DFT results

When NaTlRhMo₂O₃(PO₄)₃ in Pmmn is calculated with r2SCAN+U, the volume is 13.2 Å³ per atom.
When CsIn₄Bi₃ in P3̄m1 is calculated with r2SCAN+rVV10, the net magnetic moment is 0.00 μB per atom.
We ran r2SCAN on Y₂MgMoO₆ in Pmmn (remark: the magnetic order is undecided) and found that its largest atomic moment is 1.03 μB, its magnetisation is 0.00 T, its size of the spin polarisation at Fermi level is 0.00 % and its lead of parallel spins over the best other order is 0.0 meV per magnetic atom.
When Mg₅Sn₃Ge₂P₁₀ in I4̄ is calculated with HSE06, the theoretical band gap is 2.28 eV.
When CoMoOF₅ in P1 is calculated with r2SCAN+U+rVV10, the formation energy is -2.46 eV per atom.
We ran r2SCAN+rVV10 on Sn₂Sb in R3̄m and found that its net magnetic moment is 0.00 μB per atom.
We ran r2SCAN on Li₂PdH₂ in I4/mmm and found that its shear modulus is 33 GPa and its Young's modulus is 80 GPa.
We ran diffusion Monte Carlo on cohesion (with LDA's fixed nodes, against r2SCAN+rVV10) on Be₄P₂S in I4̄m2 and found that its correction by diffusion Monte Carlo to the cohesive energy is -0.39 eV per atom.
When LiZn₂ScS₄ in P3m1 is calculated with the RPA on formation and cohesion (on r2SCAN's orbitals), the formation energy by the RPA is -1.49 eV per atom and the cohesive energy by the RPA is 3.81 eV per atom.
We ran r2SCAN on the (110) surface of MnPt2 in P4/mmm and found that its surface energy is 2.05 J/m².
When the TcAs₄(010) surface in Cc is calculated with r2SCAN, the surface energy is 1.05 J/m².
When PtAlCrSe₄ in P3m1 is calculated with r2SCAN+rVV10 (remark: the magnetic order is undecided), the net magnetic moment is 0.43 μB per atom.
When the (0001) surface of Nb2Mn3Be in R-3m (no spin) is calculated with PBEsol, the work function is 3.82 eV.
When Cu₃VO₅ in P1̄ is calculated with r2SCAN+U, the density is 5.64 g/cm³ and the energy above competing phases is 17 meV/atom.
We ran PBEsol+DMFT at 600 K with a fixed double counting, paramagnetic on Fe₃Rh₄In in Im3̄m (double counting: fixed, bands: pbesol, kelvin: 600) and found that its paramagnet's gap by DMFT is 0.0 eV, its paramagnet's largest lasting local moment along one axis by DMFT is 2.92 μB and its largest instantaneous local moment along one axis by DMFT is 3.06 μB.
We ran r2SCAN+rVV10 on BiSbF in P21/m and found that its volume is 25.9 Å³ per atom.